Computed values

| compound | method | remark | common logarithm of the desorption rate coefficient k$_{des}$ in s⁻¹ at 200 °C | common logarithm of the desorption rate coefficient k$_{des}$ in s⁻¹ at 300 °C | common logarithm of the desorption rate coefficient k$_{des}$ in s⁻¹ at 400 °C |
|---|---|---|---|---|---|
| C$_{2}$H$_{2}$ on the (100) surface of iridium | detailed balance with unit sticking on optB88-vdW//rev-vdW-DF2 | the same calculation in rev-vdW-DF2 missed its lab check on binding energies | -20.1 | -13.6 | -9.0 |
| Ni(CH2CHCH2)Cp adsorbed on Al-terminated NiAl(100) | detailed balance with unit sticking on RPBE//rev-vdW-DF2 | the same calculation in rev-vdW-DF2 missed its lab check on binding energies | -2.5 | 1.2 | 3.7 |
| atomic fluorine adsorbed on RuAl(110) exposing both Al and Ru atoms | detailed balance with unit sticking on r²SCAN+rVV10//rev-vdW-DF2 | the same calculation in rev-vdW-DF2 missed its lab check on binding energies; the slab's lower magnetic state isn't used | -34.1 | -25.6 | -19.7 |
| Al(EtCp)(CH3)2 adsorbed on Al-terminated Ni2Al3(10-11) | detailed balance with unit sticking on rev-vdW-DF2 | this method missed its lab check on binding energies; an adsorbate's ring lies on the surface, and has nearly left its metal | -2.3 | 1.4 | 4.0 |
| adsorbed AlCl2I on θ-CuAl2(101) with mixed Al/Cu termination | detailed balance with unit sticking on rev-vdW-DF2 | this method missed its lab check on binding energies | -0.6 | 2.4 | 4.4 |
| NH$_{3}$ on the (100) surface of rhodium | detailed balance with unit sticking on RPBE//rev-vdW-DF2 | the same calculation in rev-vdW-DF2 missed its lab check on binding energies | 9.1 | 10.1 | 10.7 |